We ran sX-LDA on the (112̄0) facet of rhombohedral CaSrNF in R3m (film thickness 7.2 Å) and found that its calculated band-gap energy is 1.01 eV. We ran HSE06 on orthorhombic Bi₃Hf₄Sb₅ in Fmm2 and found that its calculated band-gap energy is 0.00 eV.